Calculated properties

## VMnFeSn (space group F-43m)
PBEsol+DMFT results
largest lasting moment of a d shell in the paramagnet: 0.218 μB
largest instantaneous moment of a d shell: 1.936 μB
mass enhancement of the quasiparticles: 1.359

## CoNiW2P4 (space group P-3m1), +4.5% shear strain between [0001] and [1-100]
PBEsol+DMFT results
largest lasting moment of a d shell in the paramagnet: 0.069 μB
largest instantaneous moment of a d shell: 1.309 μB
mass enhancement of the quasiparticles: 1.118

## W3NbSe8 (space group P-6m2)
PBEsol+DMFT results
largest lasting moment of a d shell in the paramagnet: 0.231 μB
largest instantaneous moment of a d shell: 1.709 μB
mass enhancement of the quasiparticles: 1.126

## CuCo4 (space group I4/m)
PBEsol+DMFT results
largest lasting moment of a d shell in the paramagnet: 0.831 μB
largest instantaneous moment of a d shell: 1.614 μB
mass enhancement of the quasiparticles: 2.363

## PbCoC2O6 (space group R-3m)
PBEsol+DMFT results
largest lasting moment of a d shell in the paramagnet: 2.846 μB
largest instantaneous moment of a d shell: 2.874 μB

## NbAg3 (space group Fm-3m)
PBEsol+DMFT results
largest lasting moment of a d shell in the paramagnet: 0.256 μB
largest instantaneous moment of a d shell: 1.933 μB
mass enhancement of the quasiparticles: 1.200

## CaSb2RuO6 (space group R3), -4.5% uniaxial strain along [0001], other dimensions held
PBEsol+DMFT results
largest lasting moment of a d shell in the paramagnet: 1.682 μB
largest instantaneous moment of a d shell: 2.021 μB

## AgCrTe2 (space group Cm)
PBEsol+DMFT results
remark: not the ground state
largest lasting moment of a d shell in the paramagnet: 3.449 μB
largest instantaneous moment of a d shell: 3.644 μB

## Nb4Mo2Co7 (space group R3m), +1.2% biaxial strain in the (0001) plane
PBEsol+DMFT results
largest lasting moment of a d shell in the paramagnet: 0.559 μB
largest instantaneous moment of a d shell: 1.802 μB
mass enhancement of the quasiparticles: 1.406

## PtV2S6 (space group C2/m), at 6 GPa
PBEsol+DMFT results
largest lasting moment of a d shell in the paramagnet: 0.054 μB
largest instantaneous moment of a d shell: 1.749 μB
mass enhancement of the quasiparticles: 1.058

## HfRhIn5 (space group P4/mmm)
PBEsol+DMFT results
largest lasting moment of a d shell in the paramagnet: 0.027 μB
largest instantaneous moment of a d shell: 1.109 μB
mass enhancement of the quasiparticles: 1.018

## YRh2GaGe (space group P4/nmm)
PBEsol+DMFT results
largest lasting moment of a d shell in the paramagnet: 0.018 μB
largest instantaneous moment of a d shell: 1.192 μB
mass enhancement of the quasiparticles: 1.044

## CsTlRuBr6 (space group P4/nmm)
PBEsol+DMFT results
largest lasting moment of a d shell in the paramagnet: 1.738 μB
largest instantaneous moment of a d shell: 2.135 μB

## Ni3Co7 (space group C2/m)
PBEsol+DMFT results
largest lasting moment of a d shell in the paramagnet: 0.984 μB
largest instantaneous moment of a d shell: 1.670 μB
mass enhancement of the quasiparticles: 2.567

## rambergite (manganese sulfide), at 0.5 GPa
PBEsol+DMFT results
remark: not the ground state
largest lasting moment of a d shell in the paramagnet: 4.444 μB
largest instantaneous moment of a d shell: 4.494 μB

## MgRu2P (space group Cmcm)
PBEsol+DMFT results
largest lasting moment of a d shell in the paramagnet: 0.116 μB
largest instantaneous moment of a d shell: 1.406 μB
mass enhancement of the quasiparticles: 1.215